compound  space group  method  bulk modulus [GPa]
cubic Ru1 Sc1 Zn1 Zr1  F-43m  DFT (PBEsol)  137
CuAg3Br4  P-43m  GFN1-xTB (tight binding)  41